Simulation summary

* RbGdCdS3 (#63): r2SCAN+rVV10 distance between the nearest cadmium and sulfur atoms 2.47 angstrom, distance between the nearest gadolinium and sulfur atoms 2.80 angstrom, distance between the nearest rubidium and sulfur atoms 3.33 angstrom
* KPu2F8 (C2/m): r2SCAN distance between the nearest plutonium and fluorine atoms 2.30 angstrom, distance between the nearest potassium and fluorine atoms 2.76 angstrom
* Ni2Ru2Ir5 (P-1): r2SCAN bare conduction-electron plasma energy E_p 4.72 eV, lowest bare plasma energy over all polarisations 4.41 eV, negative of the ratio of the real to the imaginary part of the permittivity at 633 nm 0.78, fraction of incident sunlight absorbed by an opaque specimen 21 %, visible light transmittance of a 10 nm film 9 %, width of the hyperbolic region 0.00 eV
* NdRh3C (#221): r2SCAN volume 14.9 Å3/atom
* MnAuZn2 (I4/mmm): r2SCAN partial DOS of Mn 3d states at E_F per eV and Mn atom 0.40, partial DOS of Au 5d states at E_F per eV and Au atom 0.071, partial DOS of Zn 3d states at E_F per eV and Zn atom 0.005
* Ta2NbIr3 (#74): r2SCAN elastic modulus c11 311 GPa, elastic modulus c12 257 GPa, elastic modulus c13 220 GPa, elastic modulus c22 449 GPa, elastic modulus c23 226 GPa, elastic modulus c33 379 GPa
* LaSc4Ga5 (#123): r2SCAN ΔE_f -0.62 eV/atom
* Cr3O(PO4)3 (#11): r2SCAN+U net magnetic moment μ 0.37 Bohr magnetons per atom
* La4YAg (#123): r2SCAN width of the hyperbolic region 0.00 eV, mean imaginary dielectric constant ε₂ due to interband transitions at wavelengths of 800 to 2500 nm 39
* CsMn4Cl9 (I41/a): r2SCAN+U+rVV10 average Cs Bader charge 0.90 e, average Mn Bader charge 1.45 e, average Cl Bader charge -0.74 e
* Cu2Au2Se7 (P-1): r2SCAN+rVV10 valence-band separation E_v1 − E_v2 0.09 eV
* PbBi2MgO6 (#146): r2SCAN shifted to the HSE06 gap n(E ⊥ c) at 589 nm 2.42, c-axis refractive index at 589 nm 2.34